Computed values

* Cd2SiGeP3Bi [P1]: PET-MAD-S 1.6+D3(BJ) (machine-learned potential) bulk elastic modulus 64 GPa
* MnZn2WO6 [P1, no. 1], 120° spin-spiral state: PBEsol highest spin moment of any atom 4.232 μB, energy difference ΔE with respect to the FM-initialised solution -26.94 meV per Mn atom
* Hf4C2TeSe [P-6m2, no. 187]: r2SCAN calculated bandgap 0.00 eV
* KMgCuTe2 [P2/c]: PBEsol+D3(BJ) (remark: doubtful) hole eff. mass (directional harmonic avg.) 1.086 m₀